Calculated properties

zinc-blende GaN (F-43m), +1% biaxial strain in the (001) plane / PBEsol / static dielectric constant: 10.7 [measured: unstrained GaN (zincblende, F-43m): static permittivity 9.3]
ScTaO4 (P-4m2) / PBE / volume per atom: 10.7 Å³ per atom
trigonal CdHgTe2 (P3m1, No. 156) / PBE / unit-cell edge length a: 4.690 Å / cell parameter along the c axis: 30.77 Å / density: 6.439 g cm⁻³ / average nearest-neighbour interatomic distance: 2.875 Å
orthorhombic MnFeNi2 (Pmmm, No. 47), +2% (100) biaxial strain / PBE / D(E) averaged from about 0.2 eV below to about 0.2 eV above EF: 0.824 states/eV per atom / spin polarization around the Fermi energy: -52.75 % / maximum spin magnetic moment on a single atom: 3.395 μ_B / strain-induced change in total energy: 8.381 meV atom⁻¹ / mean in-plane stress σ∥ (positive = tensile): 5.649 GPa